r2SCAN+rVV10 predicts that vacancy-ordered double perovskite Cs<sub>2</sub>SnBr<sub>6</sub> [Fm-3m] has an electrons per atom (filled shells, Cs 5p) of 6.0, a band centre from the valence band top (filled shells, Cs 5p) of -6.41 eV, an electrons per atom (filled shells, Sn 5s) of 1.2, a band centre from the valence band top (filled shells, Sn 5s) of -7.25 eV, an electrons per atom (filled shells, Sn 5p) of 1.9 and an electrons per atom (filled shells, Br 4p) of 5.4.
r2SCAN meta-GGA gives Mg<sub>8</sub>Ni<sub>2</sub>Rh [C2/m] an electrons per atom (filled shells, Ni 3d) of 9.2, a band centre from the Fermi level (filled shells, Ni 3d) of -1.54 eV, an electrons per atom (filled shells, Rh 4d) of 9.0 and a band centre from the Fermi level (filled shells, Rh 4d) of -2.02 eV.
r2SCAN meta-GGA gives Ba<sub>2</sub>Au<sub>2</sub>Ge [C2/m] an electrons per atom (filled shells, Ba 5p) of 6.0, a band centre from the Fermi level (filled shells, Ba 5p) of -13.90 eV, an electrons per atom (filled shells, Au 5d) of 9.8, a band centre from the Fermi level (filled shells, Au 5d) of -4.47 eV, an electrons per atom (filled shells, Ge 4s) of 1.7 and a band centre from the Fermi level (filled shells, Ge 4s) of -7.97 eV.
r2SCAN meta-GGA gives ordered Hg<sub>0.5</sub>Zn<sub>0.5</sub>S [P-4m2] an electrons per atom (filled shells, Hg 5d) of 10, a band centre from the valence band top (filled shells, Hg 5d) of -6.42 eV, an electrons per atom (filled shells, Zn 3d) of 10, a band centre from the valence band top (filled shells, Zn 3d) of -6.39 eV, an electrons per atom (filled shells, S 3p) of 5.1 and a band centre from the valence band top (filled shells, S 3p) of -2.74 eV.
r2SCAN meta-GGA gives La<sub>3</sub>Ni<sub>2</sub>Ir<sub>7</sub> [R-3m] an electrons per atom (filled shells, La 5d) of 2.3, a band centre from the Fermi level (filled shells, La 5d) of -3.02 eV, an electrons per atom (filled shells, La 4f) of 0.3, a band centre from the Fermi level (filled shells, La 4f) of -1.92 eV, an electrons per atom (filled shells, Ni 3d) of 8.8 and a band centre from the Fermi level (filled shells, Ni 3d) of -1.86 eV.
r2SCAN+rVV10 gives HgBiSb [I4mm] an electrons per atom (filled shells, Hg 5d) of 10, a band centre from the Fermi level (filled shells, Hg 5d) of -6.96 eV, an electrons per atom (filled shells, Bi 6s) of 1.9, a band centre from the Fermi level (filled shells, Bi 6s) of -10.99 eV, an electrons per atom (filled shells, Bi 6p) of 3.1 and a band centre from the Fermi level (filled shells, Bi 6p) of -2.97 eV.
r2SCAN+rVV10 predicts that C<sub>16</sub>H<sub>14</sub>ClNO<sub>4</sub> [P-1] has an electrons per atom (filled shells, C 2p) of 2.7, a band centre from the valence band top (filled shells, C 2p) of -4.57 eV, an electrons per atom (filled shells, H 1s) of 0.7, a band centre from the valence band top (filled shells, H 1s) of -4.55 eV, an electrons per atom (filled shells, O 2p) of 4.6 and a band centre from the valence band top (filled shells, O 2p) of -2.95 eV.
r2SCAN meta-GGA predicts that Y6CrGe2S14 [P1] has an electrons per atom (filled shells, Y 4d) of 1.7, an electrons per atom (filled shells, Cr 3d) of 4.8, a band centre from the valence band top (filled shells, Cr 3d) of -2.42 eV, an electrons per atom (filled shells, Ge 4s) of 1.2, a band centre from the valence band top (filled shells, Ge 4s) of -11.83 eV and an electrons per atom (filled shells, Ge 4p) of 2.2.
r2SCAN meta-GGA gives Ba<sub>3</sub>Ir<sub>4</sub>Zn<sub>4</sub> [I-43m] an electrons per atom (filled shells, Ba 5p) of 6.0, a band centre from the Fermi level (filled shells, Ba 5p) of -13.40 eV, an electrons per atom (filled shells, Ir 5d) of 8.5, a band centre from the Fermi level (filled shells, Ir 5d) of -2.06 eV, an electrons per atom (filled shells, Zn 3d) of 10 and a band centre from the Fermi level (filled shells, Zn 3d) of -6.91 eV.
r2SCAN meta-GGA predicts that Rh2IrZn [P4/mmm] has an electrons per atom (filled shells, Rh 4d) of 8.4, a band centre from the Fermi level (filled shells, Rh 4d) of -2.93 eV, an electrons per atom (filled shells, Ir 5d) of 7.8, a band centre from the Fermi level (filled shells, Ir 5d) of -3.83 eV, an electrons per atom (filled shells, Zn 3d) of 10 and a band centre from the Fermi level (filled shells, Zn 3d) of -7.28 eV.
r2SCAN meta-GGA predicts that Y<sub>3</sub>Mg<sub>3</sub>PdCuAl [P-6] has an electrons per atom (filled shells, Y 4d) of 2.2, a band centre from the Fermi level (filled shells, Y 4d) of -1.67 eV, an electrons per atom (filled shells, Pd 4d) of 9.3, a band centre from the Fermi level (filled shells, Pd 4d) of -3.44 eV, an electrons per atom (filled shells, Cu 3d) of 9.8 and a band centre from the Fermi level (filled shells, Cu 3d) of -3.05 eV.
r2SCAN+rVV10 gives C<sub>5</sub>H<sub>8</sub>O<sub>3</sub>S [P-1] an electrons per atom (filled shells, C 2p) of 2.9, a band centre from the valence band top (filled shells, C 2p) of -4.87 eV, an electrons per atom (filled shells, H 1s) of 0.7, a band centre from the valence band top (filled shells, H 1s) of -5.01 eV, an electrons per atom (filled shells, O 2p) of 4.7 and a band centre from the valence band top (filled shells, O 2p) of -3.32 eV.
r2SCAN+rVV10 gives Tl<sub>2</sub>Mg<sub>3</sub>Cl<sub>8</sub> [C2/m] an electrons per atom (filled shells, Tl 6s) of 2.0, a band centre from the valence band top (filled shells, Tl 6s) of -2.85 eV, an electrons per atom (filled shells, Tl 6p) of 0.7, an electrons per atom (filled shells, Cl 3p) of 5.7 and a band centre from the valence band top (filled shells, Cl 3p) of -2.02 eV.
r2SCAN meta-GGA gives Tl<sub>2</sub>Cu<sub>2</sub>ZrSe<sub>4</sub> [C2/m] an electrons per atom (filled shells, Tl 6s) of 1.9, a band centre from the valence band top (filled shells, Tl 6s) of -5.44 eV, an electrons per atom (filled shells, Tl 6p) of 1.0, an electrons per atom (filled shells, Cu 3d) of 9.7, a band centre from the valence band top (filled shells, Cu 3d) of -2.42 eV and an electrons per atom (filled shells, Zr 4d) of 2.7.
r2SCAN meta-GGA predicts that NpRh<sub>3</sub>H [Pm-3m] has an electrons per atom (filled shells, H 1s) of 1.0 and a band centre from the Fermi level (filled shells, H 1s) of -7.67 eV.
r2SCAN meta-GGA gives SrY<sub>2</sub>Sn<sub>9</sub> [P4/mmm] an electrons per atom (filled shells, Y 4d) of 2.2, a band centre from the Fermi level (filled shells, Y 4d) of -2.91 eV, an electrons per atom (filled shells, Sn 5s) of 1.6, a band centre from the Fermi level (filled shells, Sn 5s) of -7.09 eV, an electrons per atom (filled shells, Sn 5p) of 2.6 and a band centre from the Fermi level (filled shells, Sn 5p) of -3.07 eV.